We ran DFT (r2SCAN) on interstitial hydrogen in amorphous indium gallium oxide (In:Ga = 1:2) (site average) (remark: a learned potential made the glass; probably too shallow; leaves out levels buried in the valence band, so may be too shallow) and found that its ε_occ(H) − E_CBM, q = -1 is -1.52 eV.
When interstitial H in amorphous InGaZnO4 (mean over sites) is calculated with DD-PBE0 (remark: a learned potential made the glass; leaves out levels buried in the valence band, so may be too shallow), the ε_occ(H) − E_CBM, q = -1 is -2.96 eV.